Sn2CdO2Br2 (#12), sheet, 1 layer by rVV10 -> formation enthalpy -1.2 eV atom⁻¹
Sc2Rh6B (Fm-3m), (111) surface, 18.3 Å film by r2SCAN -> electron work function 4.5 eV
Y2ScAlN4 (I-4), neutral Al vacancy, 40-atom cell, from the pure elements by r2SCAN -> ΔEf 9.2 eV
InGaAs2 (Pmc21), (010) surface, 14.4 Å film by HSE06 -> EA 4.0 eV
La4Ti3O12 (R-3), Mn substituting for Ti (site 2 of 2), 1 in 6 by r2SCAN -> total magnetization of the cell 3 μ_B
Ir (iridium), Ag at a substitutional site, 1 in 27 by PET-OMat-S (machine-learned potential) -> substitution energy E_sub 1.6 eV
AlSc4YN6 (#12), (100) surface, 9.5 Å film by HSE06 (remark: doubtful: the cell's symmetry or starting geometry may have kept it from a lower structure) -> calculated bandgap energy 1.6 eV
CsRb3K2Bi2 (P3m1) by PBEsol -> near-Fermi-level density of states (DOS, window half-width ≈ 0.4 eV) 0.805 states/eV per atom
CoLaGe3 (#107) by r2SCAN+rVV10+SOC -> near-Fermi-level density of states (DOS, window half-width ≈ 0.4 eV) 0.365 states/eV per atom
HfRh2Zn (P4/mmm), neutral Hf vacancy, 32-atom cell by PBEsol -> near-Fermi-level density of states (DOS, window half-width ≈ 0.4 eV) 0.321 states/eV per atom
CoMo5Ta6 (#71), (001) surface, 6.7 Å film by PBEsol -> surface energy per unit area 3.2 J m-2
NiCo4Fe (#156), (11-20) surface, 7.4 Å film by r2SCAN (remark: doubtful: two programs disagree under PBEsol) -> near-Fermi-level density of states (DOS, window half-width ≈ 0.2 eV) 0.758 states/eV per atom
Al4CuCo2Ru (#123), Au-for-Co substitution (site 1 of 2), 1 in 8 by PBEsol -> near-Fermi-level density of states (DOS, window half-width ≈ 0.4 eV) 0.368 states/eV per atom
MnTiO4 (#14) by GW (G₀W₀@r2SCAN) -> calculated largest eigenvalue gap in the neighborhood of the Fermi level 2.024 eV, calculated energy separation between the highest filled and lowest empty states 2.024 eV
GaZr2 (#140) by r2SCAN -> stiffness matrix element C33 192.3 GPa, stiffness matrix element C44 87.01 GPa, Poisson's ratio νH in the Hill approximation 0.262, longitudinal sound velocity vl (polycrystalline) 5.345 km s⁻¹, aggregate shear-wave velocity VS 3.037 km s⁻¹, Debye temperature from elastic wave velocities 368.1 K
In2Hf (#123), neutral Hf-site vacancy, 24-atom cell, Hf-rich by PBEsol -> ΔEf 1.6 eV
ThSi2-type YSi2 (I41/amd) by PBEsol+SOC -> near-Fermi-level density of states (DOS, window half-width ≈ 0.4 eV) 0.429 states/eV per atom
NiKCs2F6 (#225), (110) surface, 12.5 Å film by WC (remark: doubtful: it includes the strain energy of another functional's geometry) -> surface energy per unit area 0.3 J m-2
Mo3Ir2Cu3 (R32) by PBEsol -> near-Fermi-level density of states (DOS, window half-width ≈ 0.4 eV) 0.674 states/eV per atom
Rh2LaB2N (#139), (100) surface, 9.7 Å film by PET-OMat-S (machine-learned potential) -> surface energy per unit area 1.6 J m-2
MoWSe3Te (#164), Bi-for-Te substitution, 1 in 8 by r2SCAN+rVV10 (remark: doubtful: the moment doesn't fit the electron count, so bands are partly filled on this k-mesh) -> calculated largest eigenvalue gap in the neighborhood of the Fermi level 0.631 eV, calculated energy separation between the highest filled and lowest empty states 0.000 eV
InP (indium(III) phosphide), Ni-for-In substitution, 1 in 16 by PBEsol+DMFT -> largest long-lived d-shell local moment in the paramagnetic state 0.298 μ_B, largest unscreened (instantaneous) d-shell local moment 1.014 μ_B
GaInNAs (#8), neutral O interstitial defect, 32-atom cell, from the pure elements by r2SCAN+D4 -> ΔEf -1.7 eV
Zn3In2Ge3N8 (Cmm2), neutral N vacancy (next to 3 Ge and 1 In), 32-atom cell, from the pure elements by PET-OMAD-S (machine-learned potential) -> ΔEf 2.0 eV